Calculated properties

GaAl3P4 in P-43m, Sc on Al's site, an ordered alloy | r2SCAN | Bader charge on Sc for defect charge state q = 0: 1.72 e